Relaxed structures from a DFT study of interstitial Li in YAl3N4 (Cm)

They can include metastable forms and reference structures, such as a clean host or a free molecule. Learned potentials proposed many of the starting structures, and made any amorphous part.

A periodic cell (Al27LiN36Y9, charge -1), relaxed in DD-RSH-CAM with forces of up to 0.10 eV/Å left:
73
Lattice="0 -9.8123 0 9.1326 0 5.0285 -8.6343 -4.9061 5.0669" pbc="T T T"
N -0.277 -8.174 1.216
N -0.007 -4.951 1.255
N -0.006 -1.58 1.258
Al 1.424 -8.172 1.919
Al 1.742 -5.029 1.946
Al 1.744 -1.503 1.947
Al -1.387 -11.419 2.458
Al -1.386 -4.922 2.458
Al -1.495 -8.172 2.561
N -1.198 -3.264 3.387
N -1.319 -9.829 3.538
N 4.86 -8.172 3.5
N -1.319 -6.515 3.535
N 4.795 -4.843 3.53
N 4.797 -1.689 3.529
N 1.159 -8.172 3.816
N 1.3 -4.987 3.782
N 1.301 -1.547 3.784
N -4.69 -9.836 4.026
N -4.69 -6.511 4.025
N -4.628 -13.079 4.13
Al 0.5 -3.267 4.148
N 7.262 -3.267 4.055
N 6.854 -9.881 4.388
Al 0.353 -9.799 4.398
Al 0.352 -6.546 4.396
N 6.847 -6.464 4.396
Al -5.645 -11.454 4.469
Al -5.536 -8.173 4.489
Al -5.643 -4.891 4.47
Y 3.143 -8.173 4.846
Al 6.291 -4.758 4.774
Al 6.293 -1.776 4.771
Al 6.312 -8.173 4.936
Y 3.155 -4.883 5.001
Y 3.158 -1.647 5.002
Y -8.552 -8.172 5.075
Y -2.579 -3.265 5.057
Y -2.783 -9.86 5.172
Y -2.778 -6.481 5.171
N 0.47 -3.269 6.019
N -6.248 -14.596 6.274
N -6.249 -11.559 6.273
N 3.377 -9.762 6.258
N 3.378 -6.581 6.256
N -2.54 -8.171 6.431
N 0.199 -6.556 6.449
N 3.43 -3.265 6.371
N -2.252 -11.505 6.469
N 0.201 -9.789 6.45
N -5.884 -8.173 6.48
N -2.256 -4.839 6.468
Li -4.89 -13.078 6.646
N 5.953 -11.494 6.697
N 5.954 -4.849 6.701
N 5.888 -8.173 6.788
Al -0.438 -11.62 6.893
Al -0.441 -4.728 6.893
Al 4.976 -9.826 7.206
Al -0.828 -8.173 7.164
Al 4.976 -6.518 7.205
Al 5.01 -3.266 7.272
Al 1.938 -9.768 7.414
Al 1.938 -6.574 7.412
Al 1.9 -3.264 7.418
Al -4.022 -8.172 7.568
Al -3.056 -11.41 8.104
Al -3.059 -4.933 8.103
N 2.006 -11.412 8.325
N 2.006 -4.931 8.326
N 2.024 -8.171 8.429
Y 0.394 -11.472 9.908
Y 0.398 -4.874 9.907

A periodic cell (Al27LiN36Y9, net moment 1 μB), relaxed in DD-RSH-CAM with forces of up to 0.26 eV/Å left:
73
Lattice="0 -9.8123 0 9.1326 0 5.0285 -8.6343 -4.9061 5.0669" pbc="T T T"
N -0.262 -8.173 1.272
N -0.002 -4.913 1.342
N 0 -1.623 1.343
Al 1.435 -8.171 2.013
Al 1.743 -4.954 2.032
Al 1.745 -1.576 2.032
Al -1.389 -11.423 2.516
Al -1.39 -4.923 2.516
Al -1.518 -8.173 2.573
Al 4.553 -3.267 2.614
N 4.937 -8.174 3.539
N 4.923 -4.93 3.546
N -1.204 -3.266 3.453
N 4.924 -1.606 3.547
N -1.344 -9.809 3.558
N -1.345 -6.537 3.557
N 1.235 -11.373 3.901
N 1.171 -8.17 3.886
N 1.232 -4.967 3.902
N -4.716 -9.834 3.958
N 7.183 -9.816 3.984
N -4.718 -6.508 3.957
N 7.183 -6.528 3.985
N 7.332 -3.266 4.038
N -4.668 -13.076 4.056
Al -5.656 -11.446 4.426
Al -5.579 -8.172 4.43
Al -5.656 -4.895 4.425
Al 0.449 -3.265 4.363
Al 0.324 -9.789 4.467
Al 0.324 -6.553 4.467
Al 6.426 -4.797 4.677
Al 6.426 -1.735 4.678
Al 6.478 -8.172 4.79
Y 3.192 -8.172 4.888
Y 3.222 -4.864 4.91
Y 3.222 -1.665 4.911
Y -2.641 -3.267 5.034
Y -8.579 -11.423 5.055
Y -8.496 -8.175 5.103
Y -8.579 -4.923 5.056
Y -2.844 -9.824 5.166
Y -2.845 -6.523 5.164
N -6.278 -14.619 6.284
N -6.277 -11.534 6.284
N 3.347 -9.787 6.265
N 3.344 -6.555 6.262
N 3.412 -3.266 6.348
N -2.344 -11.491 6.396
N -5.959 -8.172 6.407
N -2.345 -4.858 6.395
N 0.237 -3.266 6.41
N 0.136 -9.764 6.489
N -2.604 -8.173 6.485
N 0.136 -6.58 6.488
Li -4.921 -13.08 6.586
N 6.009 -11.452 6.601
N 5.93 -8.171 6.63
N 6.009 -4.891 6.601
Al -0.602 -11.446 7.025
Al -0.602 -4.898 7.025
Al 4.97 -9.823 7.142
Al 4.968 -6.519 7.141
Al -0.866 -8.172 7.179
Al 5.031 -3.265 7.175
Al 1.901 -9.776 7.399
Al 1.899 -6.568 7.398
Al 1.928 -3.266 7.396
Al -3.082 -11.437 8.026
Al -3.082 -4.911 8.026
N 1.918 -11.437 8.337
N 1.918 -4.907 8.338
N 1.988 -8.172 8.396
